Computed values

| Formula | Case | Theory | Remark | Result |
|---|---|---|---|---|
| amorphous InGaZnO4 with a surface OH density of 6.9 nm⁻² | Ga atom (bonded to 3 Cl, and to O of the surface) of intact adsorbed GaCl3, coverage 0.86 per nm² | r2SCAN ΔSCF on r2SCAN+rVV10 geometries | its lab check passed, but had no case like this; one small patch, and a learned potential made the glass; the surface is metastable, as it has a lower form; at best metastable, as a reacted form is lower | Ga 2p3/2 CLS relative to the substrate component 1.99 eV; initial-state contribution to the Ga 2p3/2 core-level shift relative to the substrate peak 1.65 eV; Ga 2p3/2 final-state shift vs. the substrate line 0.34 eV |
| clean GaAs(110) slab | Ga atom (in C2H6Ga; bonded to 2 C, and to As of the surface) of reacted GaMe3 (split into C2H6Ga (on As) and CH3 (on Ga)), coverage 0.74 per nm² | r2SCAN ΔSCF on r2SCAN+rVV10 geometries | its lab check passed, but had no case like this; other products may be lower | Ga 2p3/2 CLS relative to the substrate component 0.58 eV; initial-state contribution to the Ga 2p3/2 core-level shift relative to the substrate peak -0.09 eV; Ga 2p3/2 final-state shift vs. the substrate line 0.67 eV |
| bare Ir(111) surface | Ga atom (bonded to 3 C) of intact adsorbed GaMe3, coverage 0.98 per nm² | RPBE ΔSCF on r2SCAN+rVV10 geometries | not checked against measurements; at best metastable, as a reacted form is lower; a charge-transfer final state, so the main line may lie higher | core-level Ga 2p3/2 binding-energy shift (relative to Ga bonded to 3 C in gaseous GaMe3, after adding the adsorbate-free surface's work function) -0.60 eV |
| gaseous tris(tert-butyl)gallium (Ga(tBu)3) | Ga atom (bonded to 3 C), isolated molecule | HSE06 ΔSCF on r2SCAN+rVV10 geometries | its lab check passed, but lacked some of these elements | Ga 2p3/2 XPS chemical shift vs. Ga bonded to 3 C in gas-phase TMGa -0.67 eV |
| gaseous gallium tribromide (GaBr3) | Ga atom (bonded to 3 Br), isolated molecule | r2SCAN ΔSCF on r2SCAN+rVV10 geometries | its lab check passed, but lacked some of these elements | Ga 2p3/2 XPS chemical shift vs. Ga bonded to 3 C in gas-phase TMGa 2.59 eV; initial-state part of the Ga 2p3/2 shift (relative to Ga bonded to 3 C in gaseous GaMe3) 2.76 eV; final-state (screening) part of the Ga 2p3/2 shift (relative to Ga bonded to 3 C in gaseous GaMe3) -0.17 eV |
| α-cristobalite SiO2(101) surface with 4.9 single silanol groups per nm² | Ga atom (in C4H10Ga; bonded to 2 C, and to 2 O of the surface) of the adsorbed product of the step O-H* + GaEt3 → O-GaEt2* + C2H6, coverage 0.61 per nm² | PBEsol ΔSCF on r2SCAN+rVV10 geometries | not checked against measurements; the product may have lower forms | core-level Ga 2p3/2 binding-energy shift (relative to Ga bonded to 3 C in gaseous GaEt3) -0.09 eV |
| clean GaN(10-10) slab | surface Ga atom (bonded to 3 N, and to Cl of the adsorbate; level with the adsorbate-free surface's top heavy atom) beside reacted SiH2Cl2 (split into ClH2Si (on Ga and N) and Cl (on Ga)), coverage 1.01 per nm² | HSE06 ΔSCF on r2SCAN+rVV10 geometries | its lab check passed, but had no case like this; other products may be lower | Ga 2p3/2 CLS relative to the substrate component 0.95 eV |
| hydroxyl-covered β-Ga2O3(010) slab with 5.8 terminal and 5.8 bridging OH per nm² of surface | surface Ga atom (bonded to 4 O; 1.6 Å below the surface's top heavy atom; one of 4 alike) | HSE06 ΔSCF on r2SCAN+rVV10 geometries | its lab check passed, but had no case like this | Ga 2p3/2 CLS relative to the substrate component -0.01 eV |
| clean RuAl(110) slab | Ga atom (in C2H5Ga; bonded to C, and to 2 Ru and 2 Al of the surface) of reacted GaEt3 (split into C2H5Ga (on Al and Ru) and 2 × C2H5 (on Ru)), coverage 1.00 per nm² | RPBE ΔSCF on r2SCAN+rVV10 geometries | not checked against measurements; other products may be lower | core-level Ga 2p3/2 binding-energy shift (relative to Ga bonded to 3 C in gaseous GaEt3, after adding the adsorbate-free surface's work function) -2.03 eV |